DFT results

* monoclinic (P21/c) ZrO2 with Y on 12.5% of the cation sites and compensating vacancies on 3.12% of the O sites, with the dopants filling adjacent cation planes in turn, normal to the polar phase's a axis, no external stress, supercell composition Zr<sub>28</sub>Y<sub>4</sub>O<sub>62</sub>: DFT-HSE06 (remark: not checked against measurements) shortest lattice parameter of the pseudocubic cell 5.196 Å, pseudocubic lattice parameter b<sub>pc</sub>, with a<sub>pc</sub> ≤ b<sub>pc</sub> ≤ c<sub>pc</sub> 5.211 Å, largest pseudocubic lattice parameter 5.353 Å
* silicon, tantalum at a substitutional site (Ta<sub>Si</sub>), net charge: -1, number of unpaired electrons: 2: DFT-HSE06 (remark: from a small supercell, whose images affect the defect strongly) interatomic separation r(Ta-Si) for the 4 Si atoms closest to Ta 2.48 Å, Ta–Si bond-stretching force constant (4 nearest Si neighbours) 10.4 eV/Å²
* β-silicon nitride in P6<sub>3</sub>/m, #176, platinum interstitial (Pt<sub>i</sub>), total magnetization (μB): 1 for q = +1, 0 for q = 0: HISS (remark: the carrier changes its orbital on the way; one vibration describes it poorly; such barriers missed their lab check, and real ones can be far lower) E<sub>b</sub> (Marcus), hole capture, q = 0 0.30 eV
* aluminum nitride, carbon dopant on a nitrogen site (C<sub>N</sub>), global-minimum configuration found for each charge state: DFT-HSE06 (remark: not checked against measurements) (0/+) donor level above the valence band 0.70 eV, pressure derivative of the (+1/0) level position above the valence-band maximum -5 meV/GPa, pressure derivative of the (+1/0) level depth below the conduction-band minimum 49 meV/GPa